Computed values

| compound | space group | case | method | remark | result |
|---|---|---|---|---|---|
| AgGaNBr(112̄0) slab | R3m | 10.0 Å thick | GGA-PBEsol | - | E_surf 0.31 J m-2 |
| ordered Sc₀.₅Ga₀.₂₅Al₀.₂₅N | Cm | - | r2SCAN meta-GGA | - | incompressibility 218 GPa |
| SrMgSnZrO₆ | I4̄ | - | r2SCAN meta-GGA | - | directional harmonic mean hole mass ⟨1/mh*⟩⁻¹ 1.410 m_0 |
| karrooite (MgTi2O5) | Cmcm | (001) surface, 10.1 Å film | GGA-PBE | - | ionization energy 6.13 eV |
| In₂GaTe₃ | P3̄m1 | Sn_In, 12.5% Sn-doped | r2SCAN meta-GGA | - | cell parameter a 4.355 Å; lattice constant c 10.56 Å; average distance from the dopant site to its 6 nearest neighbors 3.119 Å; volume change per atom 0.748 % |
| GaAl₂(100) slab | C2/m | 7.0 Å thick | r2SCAN+D3(BJ) | doubtful | near-Fermi-level density of states (DOS, window half-width ≈ 0.2 eV) 0.353 states/eV per atom |
| PdNiSi₂(010) slab | P2₁/m | 3.4 Å thick | GGA-PBE | - | near-Fermi-level density of states (DOS, window half-width ≈ 0.2 eV) 0.528 states/eV per atom |
| VFeN₂ | P4̄m2 | Cr_V, substitution level 1/8 | GGA-PBEsol | - | substitution energy 0.85 eV |
| K₂Pd₃Te₄ | Fddd | - | GGA-PBE | - | ΔHf -0.63 eV per atom |
| SnGe5Si2 | P3m1 | neutral Ge vacancy (site 2 of 5), 32-atom cell | GGA-PBEsol | - | near-Fermi-level density of states (DOS, window half-width ≈ 0.4 eV) 0.079 states/eV per atom |
| MgAl₂ | - | (112̄0)-cut slab, slab thickness ca. 7 Å, Miller indices {110} in the underlying cubic lattice, Cd substitution at the outermost Al positions | PW91 | - | WF 3.69 eV |
| ordered In₀.₄Ga₀.₂Al₀.₄As | Cm | - | GGA-PBE | - | calculated E_LUMO − E_HOMO 0.063 eV |